Simulation summary

We ran DFT (PBEsol) on the Zr5In (010) surface (Cmmm) (13.6 Å thick film) and found that its surface energy σ is 1.82 J m-2.
When La3CoBi (R-3m) is calculated with PBEsol+DMFT, the maximum PM-phase persistent d-shell moment is 0.048 μ_B, the largest instantaneous d-shell moment m_inst is 1.381 μ_B and the QP mass enhancement is 1.032.
When the gallium-III (110) surface (14.0 Å thick film) is calculated with DFT (r2SCAN) (remark: doubtful), the N(E) within ~0.2 eV of EF is 0.409 states/eV per atom.
We ran PET-OMAD-S (machine-learned potential) on an Ar_{i}[0] center in Ca6AuAg (I4/mmm) (32-atom cell, chemical potentials of the pure elements) and found that its defect formation enthalpy ΔHf is 1.12 eV.
When RhPd3 (I4/mmm) is calculated with PBEsol+DMFT, the maximum PM-phase persistent d-shell moment is 0.480 μ_B and the largest instantaneous d-shell moment m_inst is 1.333 μ_B.
When the CaAuZn3 (110) surface (Cmcm) (10.2 Å thick film) is calculated with vdW-DF3-opt2, the N(E) within ~0.2 eV of EF is 0.477 states/eV per atom.
When Na3Sr3AsSb2 (P-62m) is calculated with DFT (r2SCAN), the volume per atom is 30.5 Å^3/atom.
When a S_{i}[0] center in Sc3SiS2 (Immm) (30-atom supercell) is calculated with hybrid DFT (HSE06), the N(E) within ~0.4 eV of EF is 0.271 states/eV per atom.
We ran hybrid DFT (HSE06) on the (100) surface of Ga3NP2 (I-4m2) (3.6 Å film) and found that its computed band-gap energy is 2.02 eV.
When a 2D sheet of ordered MoSSe0.5Te0.5 (Pm) (3L) is calculated with r²SCAN+D3(BJ) (remark: doubtful: the gap is so narrow that the bands may be inverted), the average electron effective mass is 0.57 m_e.
We ran SevenNet-0 (machine-learned potential) on Nb5Mo4Fe (P4/mmm) and found that its G_VRH is 33.11 GPa, its E_VRH is 94.63 GPa, its C11 is 278.9 GPa, its C12 is 188.5 GPa, its C13 is 197.3 GPa and its C33 is 280.8 GPa.
We ran SOGGA on a Li_{Ge}[0] center in LiLuPdGe (F-43m) (32-atom cell, chemical potentials of the pure elements) and found that its defect formation enthalpy ΔHf is 2.51 eV.
When a Va_{P}[0] center (site 2 of 4) in GaAl5P6 (R3) (48-atom supercell) is calculated with TASK, the computed width of the largest electronic gap close to EF is 1.560 eV and the computed occupied-unoccupied gap is 0.584 eV.
When the Sc2Cu2Sn (110) surface (Cmmm) (7.9 Å thick film) is calculated with DFT (PBEsol), the N(E) within ~0.2 eV of EF is 0.816 states/eV per atom.
When the (010) surface of Bi3TeSe3 (P21/m) (10.1 Å film) is calculated with r²SCAN+SOC, the N(E) within ~0.2 eV of EF is 0.255 states/eV per atom.
When the TiPd3Zn2 (110) surface (P4/mmm) (8.1 Å thick film) is calculated with HSE03, the computed band-gap energy is 0.00 eV.